Computed values

Formula	Space group	System	Theory	Result
ThCr2Si2-type BaCo2As2	-	-	AM05	density of states N(E) averaged over approximately EF ± 0.2 eV 0.792 states/eV per atom; DOS spin polarization near EF 26.76 %; max. atomic spin moment ms 0.484 Bohr magnetons
ordered Sn0.5Ge0.5	R-3m	+2.25% uniaxial strain along [11-20], other dimensions held	PBE+rVV10L	density of states N(E) averaged over approximately EF ± 0.2 eV 0.071 states/eV per atom
ZrTi2N3	Immm	-2% uniaxial strain along [010]	DFT-PBE	density of states N(E) averaged over approximately EF ± 0.2 eV 0.417 states/eV per atom; energy relative to the unstrained structure 6.875 meV per atom; σ (uniaxial, tension positive) -10.36 GPa
PbSiCSn	R3m	-	PBE+rVV10L	density of states N(E) averaged over approximately EF ± 0.2 eV 0.357 states/eV per atom; average Fermi velocity 8.196 10⁵ m/s
MgHfHg6	P-6m2	-0.75% uniaxial strain along [0001]	DFT-PBE	density of states N(E) averaged over approximately EF ± 0.2 eV 0.501 states/eV per atom; energy relative to the unstrained structure 0.162 meV per atom; σ (uniaxial, tension positive) -0.296 GPa
InPbSi	P6_3/mmc	at 1 GPa	DFT-PBEsol	density of states N(E) averaged over approximately EF ± 0.2 eV 0.423 states/eV per atom
Sn2P	I4_1/amd	+0.75% biaxial strain in the (001) plane	DFT-PBEsol	density of states N(E) averaged over approximately EF ± 0.2 eV 0.386 states/eV per atom; energy relative to the unstrained structure 0.779 meV per atom; average in-plane stress (σxx + σyy)/2 (tensile > 0) 0.954 GPa
W3Pt2Al4	C222	-	DFT-PBEsol	density of states N(E) averaged over approximately EF ± 0.2 eV 0.712 states/eV per atom
ordered W0.25Mo0.75N	P-6m2	+3.38% shear strain between [11-20] and [1-100]	WC	density of states N(E) averaged over approximately EF ± 0.2 eV 0.375 states/eV per atom
AuAgIn	P6_3/mmc	-	DFT-PBE	density of states N(E) averaged over approximately EF ± 0.2 eV 0.224 states/eV per atom
IrAl2	I4/mmm	-	DFT-PBEsol	density of states N(E) averaged over approximately EF ± 0.2 eV 0.338 states/eV per atom; average Fermi velocity 5.348 10⁵ m/s
LaB6	Pm-3m	-	DFT-r2SCAN	density of states N(E) averaged over approximately EF ± 0.2 eV 0.116 states/eV per atom